Simulation summary

Crystal, Symmetry, System, Method, Remark, Result
A-La₂O₃, -, "Y_{La}–Y_{La} complex, charge +1, spin 1/2, about Cs symmetry", r2SCAN on HSE06 geometries, -, integrated spin density summed over all La sites 0.00 electrons; integrated spin density summed over all O sites 1.02 electrons; integrated spin density summed over all Y sites -0.02 electrons
monoclinic ZrO2, P21/c, "La on Zr's site next to Sc on Zr's site, charge -1, spin 1/2, about C1 symmetry", HSE06 hybrid DFT, this charge is never the stable one, integrated spin density summed over all La sites 0.02 electrons; integrated spin density summed over all O sites 1.01 electrons; integrated spin density summed over all Sc sites -0.01 electrons; integrated spin density summed over all Zr sites -0.02 electrons